Q: What does HISS give for an O vacancy near the interface of amorphous Al2O3 on the (001) surface of bixbyite In2O3 (z = 0.0 Å into amorphous Al2O3, with z = 0 at interface 2) (remark: one site in one model; a metastable level in HSE06; the defect moves or rebonds away from this site; a nearby site is lower; a lower state of another sort isn't counted; the same calculation in HSE06 missed its lab check)?
A: The E(+1/0) − EV in bixbyite In2O3 is 2.90 eV.